Calculated properties

| Compound | Symmetry | Case | Functional | Remark | Result |
|---|---|---|---|---|---|
| interstitial O near the a-HfO$_{2}$/a-In$_{2}$O$_{3}$ interface | - | 3.1 Å into the amorphous HfO2 from interface 1, bonded to 3 Hf at charge 0, bonded to 3 Hf at charge -2 | TASK | one site in one model; one charge is only metastable; includes a wider rearrangement of the stack; the defect moves or rebonds away from this site; not converged with the cell's size; its depth differs with its charge; the same calculation in HSE06 missed its lab check | (-1/-2) charge transition level above the a-In$_{2}$O$_{3}$ VBM -0.01 eV |
| the second transition state in the aqueous cleavage of the Si-O bond of Si(CH3)(OH)2-OSiH3 (a cluster model of a low-k organosilicate) by water | - | 4 further explicit waters, in pure water, associative path; at this point: Si-O breaks and H transfer | B3LYP-D4/C-PCM | - | length of the Si–O bond to the leaving group 1.980 angstrom; magnitude of the imaginary wavenumber 546 cm-1 |
| rutile-structured TiO$_{2}$ with V-for-Ti and N-for-O substitutions (1 and 1, respectively, per 16-f.u. supercell) | - | lowest arrangement found, stress-free, space group Cm, the ideal rutile cell's axes a ≤ b, single domain at 0 K and fixed strain | LDA | the same calculation in r2SCAN+rVV10 missed its lab check; the cell is polar, so this may be a frozen ferroelectric's response; undoped rutile TiO2 comes out much too soft | mean static relative permittivity 185; static κ along the a axis 151; b-axis static k value 151; static permittivity ε$_{c}$ 253 |
| HfZrO4 | Pc | Al on Hf's site next to Al on Zr's site, polar orthorhombic phase, Hf and Zr in alternate (001) planes, charge -1, spin 1/2, about C1 symmetry, nucleus: Al with 6 O at 1.90 to 2.16 Å, part of the defect, 4.28 Å from the atom with the most spin | DD-PBE0 on HSE06 geometries | this charge is never the stable one | ²⁷Al quadrupolar coupling constant 3.31 MHz; atomic spin population (Voronoi partitioning) 0.000 electrons |
| zinc-blende InP | F-43m | Nb on In's site, in its lowest form at each charge | HSE06 | - | principal value of the isotropic elastic dipole tensor, P, for q = 0 (positive = expansive) -1.5 eV |
| alpha-Al$_{2}$O$_{3}$ | - | substitutional germanium impurity at the aluminum site adjacent to a substitutional germanium impurity at the aluminum site, charge -1, spin 1/2, about C1 symmetry, nucleus: Ge with 6 O at 2.05 to 2.31 Å, part of the defect, 3.43 Å from the atom with the most spin | DD-PBE0 on HSE06 geometries | this charge is never the stable one | ⁷³Ge NQCC (eQV_zz/h) -19.2 MHz; atomic spin population (Voronoi partitioning) 0.002 electrons |
| a-HfO$_{2}$-coated a-InGaZn$_{4}$O$_{7}$ | - | O atom (bonded to 3 Hf at 2.02 to 2.23 Å; 0.6 Å from the defect's centre; 3.7 Å into the amorphous HfO2 from the interface) at an O vacancy (charge +2; 3.7 Å into the amorphous HfO2 from the interface) in a stack | PBEsol ΔSCF on HSE06 geometries | atoms' shifts narrowly missed their lab check; one small model of the interface; includes a wider rearrangement of the stack; atoms move off their sites; the defect has rebonded away from its first site | defect-induced shift in the O 1s binding energy of the same atom 0.75 eV; O 1s initial-state shift referenced to the same atom without the defect 0.74 eV; final-state relaxation contribution to the O 1s BE shift vs. the same atom with no defect 0.01 eV |
| bare Al(111) | - | ordered monolayer of the phosphonic acid C8H19O3P (R-PO(OH)2 → RPO3* + H2, R = octyl), 4.15 molecules per nm², 2 per cell | optB88-vdW on rev-vdW-DF2 geometries | not checked against measurements; a thicker slab binds a little more weakly | reaction energy per molecule relative to the uncoated surface and gas-phase molecules (negative = favorable) -4.26 eV |